Computed values

[DFT (r2SCAN)] Pd3Nb2Te8 (space group Pbam) (remark: doubtful: the gap is so narrow that the bands may be inverted): average electron effective mass = 0.41 m_e
[DFT (PBEsol)] ordered In₀.₆Al₀.₄As (space group Imm2): average electron effective mass = 0.04 m_e
[PBE+D3(BJ)] In2TeSe (space group R3m), -1.5% biaxial strain in the (0001) plane (remark: doubtful: the gap is so narrow that the bands may be inverted): average electron effective mass = 0.06 m_e
[DFT (PBEsol)] delafossite CuAlO₂ (space group R-3m): average electron effective mass = 0.68 m_e
[DFT (r2SCAN)] GeSb2S2Te2, sheet, -0.8% biaxial strain in its plane (remark: doubtful): average electron effective mass = 0.14 m_e
[PBE+D3(BJ)] Cl4 Zr1 (space group P2/c), -3% uniaxial strain along [100], other dimensions held (remark: doubtful): average electron effective mass = 3.06 m_e
[r2SCAN+rVV10] Ag1 I1 O4 (space group I-42m): average electron effective mass = 0.37 m_e
[GFN1-xTB (tight binding)] Si2CN4 (space group Aea2), +3.6% biaxial strain in the (001) plane: average electron effective mass = 1.44 m_e
[DFT (PBEsol)] Hf3 N8 Si3 (space group R3): average electron effective mass = 0.99 m_e
[vdW-DF-C09] Sn2SSe (space group Pmn21): average electron effective mass = 0.17 m_e
[DFT-LDA] B1 N1 (space group P6₃/mmc), +0.5% biaxial strain in the (0001) plane: average electron effective mass = 0.49 m_e
[DFT (r2SCAN)] Hf1 N2 Pb1 (space group P4/nmm): average electron effective mass = 0.23 m_e
[GFN1-xTB (tight binding)] WMo4S10 (space group Cm), +3% biaxial strain in the (100) plane (remark: doubtful): average electron effective mass = 0.74 m_e
[DFT-LDA] GaAl2N3 (space group C222) (remark: doubtful): average electron effective mass = 0.37 m_e
[DFT (PBEsol)] GeSi3O8 (space group Cmmm), +1.6% biaxial strain in the (001) plane: average electron effective mass = 0.41 m_e
[DFT (PBEsol)] C1 Ge1 O4 (space group P2): average electron effective mass = 0.62 m_e